First-principles data

At the ωB97X-D3(BJ) level, gaseous Rh(allyl)2 (name: bis(allyl)rhodium) shows a smallest rhodium–carbon internuclear separation (central atom to ligand) of 2.105 Å, a longest Rh(center)–C(ligand) distance of 2.150 Å and an allyl-Rh-allyl angle of 156 degrees.
According to ωB97X-D3(BJ), gaseous RhCp(PMe3)⁻ (doublet, anion of: (cyclopentadienyl)(trimethylphosphine)rhodium) has a smallest rhodium–carbon internuclear separation (central atom to ligand) of 2.339 Å, a longest Rh(center)–C(ligand) distance of 2.384 Å, a R_Rh–P of 2.137 Å and a Cp(centroid)–Rh–P angle of 149 deg.
At the ωB97X-D3(BJ) level, gaseous RhCp(thf)⁻ (quartet, in loosely held pieces, anion of: (cyclopentadienyl)(tetrahydrofuran)rhodium) (remark: a ground state's spin is unsure) shows a minimum internuclear distance r_min(Rh–C) of 2.332 Å and a R_Rh–O of 5.690 Å.
According to PBE0-D3(BJ), gaseous RhCp(vtms)(CO) (vtms: vinyltrimethylsilane) has a shortest centre–ligand Rh–C bond length of 1.821 Å, a longest center-to-ligand Rh-C distance of 2.310 Å, a partial charge on the central Rh from IAO population analysis of 0.66 e and a q(Rh) of the central atom from Bader analysis of 0.49 e.
At the ωB97X-D3(BJ) level, gaseous Rh(C5Me5)(CO)2⁻ (doublet, anion of: dicarbonyl(pentamethylcyclopentadienyl)rhodium) shows a smallest rhodium–carbon internuclear separation (central atom to ligand) of 1.834 Å, a longest Rh(center)–C(ligand) distance of 2.547 Å, a θ_C-Rh-C of 96 deg, a smallest C-Rh-C5Me5 angle of 130 degrees and a largest C-Rh-C5Me5 angle of 135 degrees.
At the ωB97X-D3(BJ) level, gaseous RhCp(NMe3) (name: (cyclopentadienyl)(trimethylamine)rhodium) shows a smallest rhodium–carbon internuclear separation (central atom to ligand) of 2.217 Å, a longest Rh(center)–C(ligand) distance of 2.333 Å, a R_Rh–N of 2.201 Å and a Cp(centroid)–Rh–N angle of 145 deg.
According to ωB97X-D3(BJ), gaseous RhCp(CO)(py)⁺ (doublet, cation of: carbonyl(cyclopentadienyl)(pyridine)rhodium) has a smallest rhodium–carbon internuclear separation (central atom to ligand) of 1.932 Å, a longest Rh(center)–C(ligand) distance of 2.244 Å, a R_Rh–N of 2.100 Å, a C–Rh–Cp(centroid) of 130 deg, a C-Rh-N bond angle of 95 deg and a Cp(centroid)–Rh–N angle of 134 deg.
According to ωB97X-D3(BJ), gaseous Rh(C2H4)2⁻ (singlet, anion of: bis(ethylene)rhodium) has a smallest rhodium–carbon internuclear separation (central atom to ligand) of 2.041 Å, a longest Rh(center)–C(ligand) distance of 2.100 Å and a C2H4-Rh-C2H4 angle of 141 degrees.
According to ωB97X-D3(BJ), gaseous Rh(EtCp)(CO)2 (name: dicarbonyl(ethylcyclopentadienyl)rhodium) has a smallest rhodium–carbon internuclear separation (central atom to ligand) of 1.864 Å, a longest Rh(center)–C(ligand) distance of 2.288 Å, a θ_C-Rh-C of 91 deg, a smallest C-Rh-EtCp angle of 134 degrees and a largest C-Rh-EtCp angle of 135 degrees.
At the ωB97X-D3(BJ) level, gaseous RhCp(CO)(NMe3) (name: carbonyl(cyclopentadienyl)(trimethylamine)rhodium) shows a smallest rhodium–carbon internuclear separation (central atom to ligand) of 1.820 Å, a longest Rh(center)–C(ligand) distance of 2.321 Å, a R_Rh–N of 2.171 Å, a C–Rh–Cp(centroid) of 136 deg, a C-Rh-N bond angle of 91 deg and a Cp(centroid)–Rh–N angle of 133 deg.